DFT results

With DFT-PBEsol, we obtain for Zn7S5Se2 in #119 (under +3.38% shear between [001] and [100]) a conduction-band effective mass of 0.14 m0. Calculations on W4Se7Te in P3m1 (-1.5% biaxial strain in the (0001) plane) with DFT-PBE yield a conduction-band effective mass of 0.45 m0. Calculations on GaAlO3 in #161 ((0001) plane strained biaxially by -2%) with DFT-PBE yield a conduction-band effective mass of 0.34 m0. Calculations on KLiSnN2 in #115 ((100) plane strained biaxially by -0.5%) with DFT-r2SCAN yield a conduction-band effective mass of 0.22 m0.